DFT results

Formula	Symmetry	Functional	Result
hexagonal Au2Ba	P6/mmm	PET-OMAD-S (machine-learned potential)	energy of formation -0.64 eV per atom
SrMg2Y	P4/mmm	MACE-MPA-0 (machine-learned potential)	volume 31.5 Å³ per atom